Calculated properties

1. amorphous InGaZnO4 (cooled at 3 K/ps), In atom (bonded to 5 O; 3.87 Å from the defect) at interstitial H (charge +1; as a hydroxyl; nearest metals Zn at 2.3 Å, In at 2.7 Å, In at 2.7 Å, In at 2.8 Å and Zn at 3.0 Å): HSE06 on r2SCAN geometries (remark: such values missed their lab check, which had only other elements; a learned potential made the glass) ¹¹⁵In nuclear quadrupole coupling constant (C_Q) -341 MHz